formula & space group & theory & result \\
\hline
Ho5In3 & I4/mcm & r²SCAN & formation energy -0.53 eV/atom \\
ZrAgAl2 & P4/mmm & r²SCAN & mean interband ε2 from 800 to 2500 nm 21 \\
Al$_4$MnCdSe$_8$ & P$\bar{4}$ & r2SCAN+rVV10 & mean Bader basin volume (Cd) 21.1 Å³; mean Bader basin volume (Mn) 15.4 Å³; mean Bader basin volume (Al) 6.3 Å³; mean Bader basin volume (Se) 36.2 Å³ \\
Ga$_8$ZnSc$_2$ & P4/mmm & r²SCAN & states at the Fermi level per eV per atom of its element (Sc 3d) 0.55; states at the Fermi level per eV per atom of its element (Zn 3d) 0.023; states at the Fermi level per eV per atom of its element (Ga 4s) 0.093; states at the Fermi level per eV per atom of its element (Ga 4p) 0.23 \\